Computed values

rearranged form of amorphous Si3N4 with F and NH, one impact of a neutral 25 eV Ar atom, incident along the normal, aimed at a point 0.1 Å from the middle of the widest gap between the top atoms, on a line that passes 0.24 Å from H 1.7 Å below the top and 0.37 Å from N 2.5 Å below the top, slab at 0 K, depths below the host's highest atom, negative above it; r2SCAN molecular dynamics (remark: the total energy wasn't well conserved; one trajectory, not a mean; a learned potential made the glass); total kinetic energy of the slab atoms after 41.4 fs 7.88 eV; total kinetic energy of the slab atoms after 57.8 fs 5.57 eV; total kinetic energy of the slab atoms after 97.6 fs 9.88 eV; total kinetic energy of the slab atoms after 144.1 fs 8.19 eV; total kinetic energy of the slab atoms after 184.5 fs 8.28 eV; total kinetic energy of the slab atoms after 224 fs 6.92 eV
monoclinic (P21/c) ZrO2 with Fe on 6.25% of the cation sites and compensating vacancies on 1.56% of the O sites, stress-free, one quasi-random Zr30Fe2O63 cell; DFT-PBEsol; mean static k value at fixed strain 21.2; minimum principal value of the static relative permittivity tensor at fixed strain 17.9; intermediate principal component of the static permittivity tensor (clamped) 22.0; ε_max^S (static, largest principal value) 23.6
hydroxylated monoclinic HfO2(-111), with 2.3 terminal OH and 2.3 bridging OH per nm², surface Hf atom (bonded to 6 O, and to O of the adsorbate; 1.8 Å below the adsorbate-free surface's top heavy atom; one of 2 alike) beside reacted BuPO3H2 (split into C4H10O3P (on Hf) and H (on O)), coverage 0.76 per nm²; HSE06 ΔSCF on r2SCAN+rVV10 geometries (remark: its lab check passed, but had no case like this; its calibration, in a metal, may not carry over; other products may be lower; less sure for a transition metal in a compound); binding energy E_b of the hafnium 4f7/2 level with respect to the vacuum level of the surface without adsorbates (calibrated to one measured line) 21.44 eV
In-Zn-O in the amorphous phase (In:Zn at. ratio 1:3), O atom (bonded to 1 In and 3 Zn; 3.61 Å from the defect) (the higher in coupling of 2 such) at an O vacancy holding two H (charge +2; as one H on metal and a hydroxyl; the missing O was bonded to 1 In and 3 Zn; nearest metals Zn at 2.0 Å, Zn at 2.3 Å, Zn at 2.4 Å, In at 2.4 Å and Zn at 3.2 Å); HSE06 on r2SCAN geometries (remark: such values missed their lab check; a learned potential made the glass; the sign means little, as η is near 1); ¹⁷O quadrupole coupling C_Q (eQV_zz/h) 1.19 MHz
homogeneous gas-phase silylation step Al(CH3)3 + SiHCl3 → Al(SiCl3)(CH3)2 + CH4; r2SCAN-D4//ωB97X-D3(BJ) (remark: not checked against measurements); Δ‡H at 298 K (singlet PES, referenced to separated reactants) 89.7 kJ mol⁻¹
tetragonal (P42/nmc) ZrO2 doped with 12.5 at.% Ge (cation basis), stress-free, Zr28Ge4O64 SQS supercell, one configuration; r2SCAN+rVV10 (remark: the tetragonal cell is distorted, and is tetragonal only on average); average Bader charge of Ge 2.52 e; average Bader charge of Zr 2.70 e; average Bader charge of O -1.34 e
bare ruthenium(0001), (tert-butylimido)tris(dimethylamido)tantalum adsorbed on a full inhibitor layer of aniline (bound by aniline → C6H6N* + ½ H2; 1.9 per nm²), slab cell with a surface area of 1.57 nm²; rev-vdW-DF2//r2SCAN+rVV10 (remark: not checked against measurements); energy of molecular adsorption, with negative values meaning bound -0.94 eV
gaseous La(iPrCp), name: (isopropylcyclopentadienyl)lanthanum; binary-encounter-Bethe (BEB) theory on Hartree-Fock orbitals with an ωB97M-V threshold (remark: not checked against measurements; its ionization threshold is unsure; Hartree-Fock's electronic state may differ from DFT's; a ground state's spin is unsure; spin-contaminated); σ_ion (total, electron impact, 50 eV) 25.7 Å²; σ_ion (total, electron impact, 70 eV) 26.1 Å²; σ_ion (total, electron impact, 100 eV) 24.6 Å²; σ_ion (total, electron impact, 200 eV) 18.9 Å²; σ_ion (total, electron impact, 500 eV) 10.8 Å²; σ_ion (total, electron impact, 1000 eV) 6.49 Å²